Computed values

Within DFT (LDA), rhombohedral RaSrBr4 (R-3m) is found to have a mean electron effective mass of 0.29 m_e.

Measurements on Mg2SiO4 (forsterite, Pnma) find a band gap of 8.4 eV (single crystal). tetragonal dimagnesium silicate (Mg2SiO4) (I-42d) was studied in DFT-HSE06, where its calculated band gap equals 6.4 eV.

Within vdW-DF-C09, rhombohedral potassium hexafluoroaurate(V) (KAuF6) (R-3) is found to have a bulk modulus of 28 GPa.

tetragonal Sc2ZnAl (P4/mmm) was studied in SG4, where its volume equals 19 Å³/atom.

Within TASK, TeSe2 (R-3m) (+3% biaxial strain in the (0001) plane) is found to have a calculated band gap of 0.2 eV.

Within DFT-HSE06, trigonal Pb3S2Te (P-3m1) is found to have a calculated smallest direct gap of 0.872 eV.

tetragonal Ta2CrIr (P4/mmm) (-1.2% biaxial strain parallel to (001)) was studied in DFT-PBEsol, where its volume equals 15 Å³/atom.

monoclinic K3RbAu2P2 (Pm) was studied in WC, where its volume equals 28 Å³/atom.

Within DFT-HSE06, orthorhombic ordered InP0.75Sb0.25 (Amm2) is found to have a calculated band gap of 0.3 eV.

Within DFT-PBEsol, BePbS2 (C2/m) is found to have a calculated smallest direct gap of 0.979 eV.

rhombohedral Na2SrPbI6 (R3) was studied in MACE-MPA-0 (machine-learned potential), where its elastic constant C44 equals 7.26 GPa, its Poisson's ratio (Hill average) equals 0.325, its longitudinal speed of sound in a polycrystal equals 2.310 km/s, its transverse speed of sound in a polycrystal equals 1.175 km/s and its elastic Debye temperature equals 111.7 K.

rhombohedral Au3B2 (R-3c) (at the lattice parameters of Pt3B2) was studied in DFT-PBEsol, where its mean distance to the nearest neighbour equals 1.977 Å and its mean distance from the Au site to its 4 nearest neighbours equals 2.278 Å.

rhombohedral CoRh3O8 (R-3m) was studied in rVV10, where its net magnetic moment equals 0.1 μB/atom.

Within DFT-r2SCAN, tetragonal Pt2AgGa (P4/mmm) is found to have an elastic Debye temperature of 254.9 K.

Within DFT-PBEsol, trigonal Mo2Zn (P-3m1) is found to have a resistivity times mean free path, ρλ (mean over directions) of 12.45 10⁻¹⁶ Ω m², a resistivity times mean free path, ρλ (in the basal plane) of 11.42 10⁻¹⁶ Ω m², a resistivity times mean free path, ρλ (along c) of 15.19 10⁻¹⁶ Ω m², a Poisson's ratio (Hill average) of 0.356, a longitudinal speed of sound in a polycrystal of 5.689 km/s and a transverse speed of sound in a polycrystal of 2.689 km/s.

tetragonal PdB (I4/mmm) was studied in SevenNet-l3i5 (machine-learned potential) (remark: without LO-TO splitting), where its highest zone-center phonon frequency equals 941 cm-1.